First-principles data

Calculations on Hf<sub>3</sub>Ga<sub>5</sub> intermetallic (Pmmm) with DFT-PBEsol (remark: without LO-TO splitting) yield a highest zone-center phonon frequency of 217 cm-1.

With r2SCAN+D3(BJ)-ATM, we obtain for MgScSn<sub>2</sub> intermetallic (P4/mmm) a formation energy of -0.43 eV/atom.

With r2SCAN-L, we obtain for LuSi<sub>2</sub>TaO<sub>8</sub> (I-4) a hole mass (harmonic mean over directions) of 1.669 m_e.

Calculations on Cd<sub>6</sub>S<sub>3</sub>Se<sub>2</sub>Te (P31m) with Stillinger-Weber (force field) yield a volume of 27.2 Å³/atom.

With DFT (r2SCAN), we obtain for CsTlSiCl<sub>5</sub>Br (Imm2) a mean electron effective mass of 0.58 m_e.

Calculations on Ga<sub>4</sub>AlBN<sub>6</sub> (R3) (at 2 GPa) with hybrid DFT (HSE06) yield a lowest optical phonon at the zone centre (negative if imaginary) of 167.1 cm⁻¹.

With DFT-PBEsol, we obtain for Sc3Y2GaN6 (P3m1) a static dielectric constant of 37.2.

With DFT (r2SCAN), we obtain for Ag<sub>2</sub>SiSe<sub>3</sub> (P2<sub>1</sub>/c) (-3.6% uniaxial strain along [010]) a lowest optical phonon at the zone centre (negative if imaginary) of 20.83 cm⁻¹.

Calculations on potassium tin sulfide (KSnS<sub>3</sub>) (P-1) (-3% biaxial strain in the (001) plane) with DFT-PBEsol yield a volume of 26.4 Å³/atom.

With DFT (r2SCAN), we obtain for chromium zirconium tungsten nitride (CrZrWN<sub>3</sub>) (P3m1) (remark: without LO-TO splitting) a highest zone-center phonon frequency of 655 cm-1.

With DFT-PBEsol, we obtain for Mg2ZrO4 (Imma) a shear modulus (Hill average) of 69.12 GPa, a Young's modulus (Hill average) of 178.1 GPa, a Poisson's ratio (Hill average) of 0.288, a longitudinal speed of sound in a polycrystal of 7.529 km/s and a transverse speed of sound in a polycrystal of 4.107 km/s.

Calculations on In<sub>2</sub>Al<sub>3</sub>As<sub>2</sub>Sb<sub>3</sub> (R3m) (-4.5% biaxial strain in the (0001) plane, other dimensions held) with SevenNet-0 (machine-learned potential) yield a lowest optical phonon at the zone centre (negative if imaginary) of 24.45 cm⁻¹.